Computed values

TASK run on ordered Cd0.25Hg0.75S (space group P-43m, no. 215) finished: hole mass (harmonic mean over directions) = 0.240 m_e